[DFT-PBEsol] orthorhombic NbVNi6 in Pmm2: calculated VBM–CBM gap = 0.0 eV
[N12] trigonal NbVI6 in P-31m, neutral Li interstitial, 24-atom supercell, referenced to the pure elements (remark: doubtful: it includes the strain energy of another functional's geometry): E_form = -1.2 eV
[DFT-HSE06] tetragonal ordered PbS0.2Se0.8 in I4/m (remark: doubtful: it includes the strain energy of another functional's geometry): enthalpy of formation = -0.6 eV/atom
[DFT-PBEsol] PtTa2Se6, neutral Pt-on-Se antisite (site 2 of 3) in a sheet, 27-atom supercell, referenced to the pure elements: E_form = 2.0 eV
[HSE06+D3(BJ)] ZnBr2 in P42/nmc: calculated widest band gap in the vicinity of the Fermi level = 4.306 eV, calculated highest occupied to lowest unoccupied eigenvalue gap = 4.306 eV
[DFT-PBEsol] monoclinic Cd5Hg2Te7 in Cm, neutral Hg vacancy (site 1 of 2), 42-atom supercell, referenced to the pure elements: E_form = 1.7 eV
[optB88-vdW] monoclinic Pt3TiTeSe7 in Cm, two-dimensional structure, number of layers: 2 (remark: doubtful): electron affinity χ = 5.3 eV
[GAM] rhombohedral ordered Ba0.5Ca0.5F(11-20) surface in R-3m, film thickness 10.9 Å: workfunction = 2.2 eV